transition-state theory on r2SCAN+rVV10 run on pristine TiN(100), MoCl5 adsorbed on a full inhibitor layer of acetone (bound by acetone → C3H5O* + ½ H2; 3.4 per nm²), surface cell area 1.78 nm², p = 10 Pa (remark: not checked against measurements; with estimated vibrations) finished: log10 θ_mol,eq (fractional, non-reactive) at 400 °C = 0.0